First-principles data

compound	symmetry	functional	result
Hg1 Mg3 O2 S2	C2, monoclinic	r2SCAN	avg. distance from Hg to its 4 NNs 2.446 Å; avg. distance from Mg to its 4 NNs 2.216 Å
Ag1 Ga1 Hg2 S2 Se2	Cm, monoclinic	PBEsol	avg. distance from Hg to its 4 NNs 2.627 Å